Simulation summary

formula, system, functional, remark, result
an isolated pair of neutral Li atoms, "lowest electronic state found, head-on collision, by centre-of-mass energy", scalar-relativistic PBE0, not checked against measurements, internuclear separation at closest approach for E = 1000 eV 0.0860 Å
non-crystalline Si3N4, one Kr atom, r2SCAN on r2SCAN+rVV10 geometries, not checked against measurements; a learned potential made the glass; in some cells a lower path may be missing, "median of E_TS − E_gas for permeation over 5 cells (TS: highest point of the easiest path through the glass, gas: free-gas reference state) 9.36 eV; migration barrier from the lowest-energy site to the highest saddle point on the most favorable path through the glass, median across 5 simulation cells 7.03 eV"
cubic diamond (carbon), "rhodium on a lattice site (Rh_C), ground-state structure at each charge state q", r2SCAN meta-GGA, -, "relaxation volume ΔV_rel of the +1 charge state, Fermi energy at the valence band edge 11.8 Å^3; defect relaxation volume in charge state +1 at E_F = E_CBM 12.7 Å^3; formation energy shift per percent of tensile biaxial (001) strain, q = +1, at E_F = E_V -595 meV/%; formation energy strain slope, uniaxial tension ∥ [110], q = +1, E_F − E_VBM = 0 -294 meV/%"
H3PO4-induced splitting of Si(NH2)3-N(CH3)2 (SiCN model cluster) at its Si–N bond under aqueous conditions, "3 additional explicit water molecules, 1 M etchant, associative mechanism", B3LYP-D4/C-PCM, "this method missed its lab check; probably overstates the barrier, as another protonated group would leave first; ωB97M-V's Si-N barriers are far below those from measured etch rates", Gibbs energy change at 25 °C on going from the structure at the foot of the ωB97M-V barrier to the one at its top 41.3 kJ/mol
wurtzite aluminum nitride, "substitutional phosphorus on the aluminum site (P_Al), net charge +2 per defect, number density 1 x 10^20/cm^3, scattering by free charge carriers excluded", HSE06 (partly with r2SCAN force constants) + T-matrix and Boltzmann transport, the same calculation in r2SCAN missed its lab check on dopants that give free carriers, average defect scattering rate of 2 THz phonons from mass contrast alone 0.0026 ns⁻¹; average defect scattering rate of 3 THz phonons from mass contrast alone 0.014 ns⁻¹; average defect scattering rate of 4 THz phonons from mass contrast alone 0.049 ns⁻¹; average defect scattering rate of 6 THz phonons from mass contrast alone 0.38 ns⁻¹; average defect scattering rate of 8 THz phonons from mass contrast alone 2.4 ns⁻¹; average defect scattering rate of 12 THz phonons from mass contrast alone 2.9 ns⁻¹
bare (111)-oriented copper surface, "ordered monolayer of the alkyne C12H5F17 (R-C≡CH → RCC* + ½ H2, R = 1H,1H,2H,2H-perfluorodecyl), molecules packed at 2.6 per nm², 1 to a cell", BEEF-vdW on rev-vdW-DF2 geometries, not checked against measurements, energy of reaction per attached molecule starting from the unfunctionalised substrate and the gas (negative if downhill) -1.05 eV; bare-substrate work function 4.99 eV
CH2CO adsorbed on Si-terminated MnP-type RhSi(011) (axes b < a < c), -, detailed balance with unit sticking on r2SCAN+rVV10//rev-vdW-DF2, the same calculation in rev-vdW-DF2 missed its lab check on binding energies, base-10 logarithm of the desorption rate constant in s⁻¹ at 200 °C -1.6; base-10 logarithm of the desorption rate constant in s⁻¹ at 300 °C 1.8; base-10 logarithm of the desorption rate constant in s⁻¹ at 400 °C 4.2
non-crystalline In–Ga–Zn oxide with [In]:[Ga]:[Zn] = 1:2:1, "O atom (bonded to 2 In and 2 Zn; 3.28 Å from the defect) at an O vacancy holding one H (charge +1; as H on metal; the missing O was bonded to 1 In, 2 Ga and 1 Zn; nearest metals Zn at 1.9 Å, In at 2.0 Å, Ga at 2.4 Å, Ga at 2.9 Å and Ga at 3.2 Å)", r2SCAN meta-GGA, "not checked against measurements; a learned potential made the glass; includes a lasting rearrangement of the glass; without the cell's charged background, about 0.2 eV higher per unit of positive charge; with the core hole its sign may differ", "O 1s binding energy shift in the initial-state approximation, relative to the O mean in the pristine film -0.12 eV; defect-induced initial-state shift in the O 1s binding energy of the same atom -0.15 eV"
asymmetric 40.5° grain boundary (5 -14 3)/(-5 -13 6) (Σ23) in CsCl-type OsAl, -, PBEsol + Landauer transport, the same calculation in r2SCAN missed its lab check on pure metals' clean boundaries; a lower structure may exist; a form of nearly equal energy has another resistance, AR 1.37 fΩ m²; average reflection probability R for electrons incident from the (5 -14 3) grain 64.5 %; average reflection probability R for electrons incident from the (-5 -13 6) grain 65.4 %; Landauer G/A 0.4735 ×10¹⁵ S/m²
"HCl adsorbed on amorphous SiO2 (OSiMe3: 2.1 nm⁻², OH: 2.1 nm⁻²)", "molecular adsorption, coverage 0.69 nm⁻²", r2SCAN+rVV10, "one small patch, and a learned potential made the glass; the surface is metastable, as it has a lower form", adsorption-induced deformation energy of the surface 0.05 eV; adsorbate preparation energy 0.01 eV; interaction energy between the distorted adsorbate and distorted surface -0.47 eV; nonlocal dispersion contribution to the adsorption energy -0.15 eV; change in zero-point energy upon adsorption 0.05 eV; top harmonic vibrational wavenumber of the adsorbate 2539 cm⁻¹
non-crystalline In–Ga–Zn oxide with [In]:[Ga]:[Zn] = 5:1:3, "O atom (bonded to 3 In and 1 Zn; 2.36 Å from the defect) at an O vacancy (charge 0; the missing O was bonded to 3 In; nearest metals In at 2.0 Å, Zn at 2.2 Å, In at 2.4 Å, In at 2.5 Å and In at 2.9 Å)", r2SCAN meta-GGA, such values missed their lab check; a learned potential made the glass; the structure isn't a minimum in HSE06; it may ionize in a larger cell, ¹⁷O QCC (C_Q) 1.89 MHz; EFG asymmetry parameter η 0.15
gas-phase reaction [Ag(NH2)]2 → 2 Ag(NH2), -, r2SCAN-D4//PBE0-D3(BJ), not checked against measurements, dissociation enthalpy at 298 K 179.6 kJ/mol
the gas-phase dissociative ionization e⁻ + TaCl5(PH3) → TaCl4(PH3)⁺ + Cl + 2 e⁻, -, B2GP-PLYP-D3(BJ)//ωB97X-D3(BJ), not checked against measurements, minimum energy thermochemically required for the reaction at 0 K 10.45 eV
"Co (0001), bare", "reaction Hf(NMe2)4 → C8H23HfN4* + H* (by C-H scission; Hf(NMe2)4 = tetrakis(dimethylamido)hafnium) at a full inhibitor layer of 3-hexyne (bound by hexyne → C6H9* + ½ H2; 3.4 per nm²), 1.47 nm² periodic slab model", optB88-vdW//r2SCAN+rVV10, "not checked against measurements; a product has no bond to the surface, and might desorb", energy change of reaction from isolated reactants to adsorbed products 0.26 eV
F_O defect in a-In-Ga-Zn-O with a cation ratio of In:Ga:Zn = 1:3:2, "charge -1, as a fluoride ion, with two electrons trapped near it, with F bonded to Ga at 1.94 Å, Ga at 2.25 Å, In at 2.64 Å", r2SCAN meta-GGA, a learned potential made the glass; in a larger cell the conduction band may take its electrons, largest harmonic vibrational wavenumber with only the defect atoms free to move 370 cm⁻¹; Bader charge q_Bader of that F -0.81 e
rutile TiO2/ZrO2 (110) superlattice, "3/1 cation-layer stacking, stress-free, Pm symmetry", r2SCAN+rVV10, not checked against measurements; the rutile cell can't hold a distortion that may lower it; functionals give different space groups, VBM O fraction 0.99; Ti-projected weight of the conduction band edge 0.95; O-projected weight of the conduction band edge 0.05